First-principles data

## M-phase (P21/c) HfO2 (001) film with 5 layers of metal ions and vacuum on both sides, uncovered surfaces
HSE06 on r²SCAN+rVV10 geometries results
remark: not checked against measurements
specific surface energy (mean of both faces): 1.6 J/m^2
relative energy with the bulk monoclinic (P21/c) phase set to zero: 528.9 meV per cation
size of the vacuum-level shift from one face to the other: 0.01 eV

## freestanding ZrO2 membrane with (010) faces and 6 cation layers, derived from the polar oIII polymorph (Pca2_1), polar axis: c, adsorbed HF: 1 per face, cell area: 27 Å²
LDA on r²SCAN+rVV10 geometries results
remark: not checked against measurements
specific surface energy (mean of both faces, relative to the crystal and free HF at 0 K): 0.4 J/m^2
E − E_ref (ref.: bulk monoclinic P21/c with isolated HF at 0 K): 163.3 meV per cation
E_rel of the parent crystal (reference: bulk monoclinic P21/c): 40.1 meV per cation
binding energy per adsorbed HF relative to the pristine film (negative for favorable binding): -2.489 eV

## M-phase (P21/c) Hf0.5Zr0.5O2 (111) film with 5 layers of metal ions and vacuum on both sides, alternately stacked hafnium and zirconium planes, uncoated
PBEsol on r²SCAN+rVV10 geometries results
remark: not checked against measurements
specific surface energy (mean of both faces): 1.3 J/m^2
relative energy with the bulk monoclinic (P21/c) phase set to zero: 409.6 meV per cation
size of the vacuum-level shift from one face to the other: 0.00 eV

## suspended 8-cation-layer-thick TiO2 membrane cut parallel to the (100) plane of anatase (I41/amd), 2×1 cell, with 2 × (O replaced by 2 F) on each face per 72 Å² cell
r²SCAN+rVV10 results
remark: not checked against measurements
specific surface energy (mean of both faces, relative to the crystal and free HF and H2O at 0 K): 0.2 J/m^2
reaction energy relative to the bare film per O replaced by 2 F, consuming HF and releasing H2O (negative if favorable): -1.745 eV
size of the vacuum-level shift from one face to the other: 0.00 eV
IP − IP_bare (each from the bulk valence band edge and averaged over both faces): 1.27 eV

## CuAl (C2/m), (001) surface, outer planes as cut: Al/Al/Cu2/AlCu at depths of 0.0/0.2/1.5/2.8 Å, axes: 12.1 × 4.1 × 6.9 Å
optB88-vdW//rev-vdW-DF2 results
remark: not checked against measurements
specific surface energy (at mid-range chemical potentials): 1.5 J/m^2

## WSi2, (310) surface, C11b structure, unreconstructed, vicinal to (110)
r²SCAN+rVV10 on rescaled PBEsol geometries results
remark: not checked against measurements
specific surface energy: 3.0 J/m^2